First-principles data

crystal; functional; remark; migration energy of the Zn–vacancy pair on Rh sites [eV]
zinc diffusing through bulk rhodium; RPBE; the same calculation in r2SCAN missed its lab check; 1.59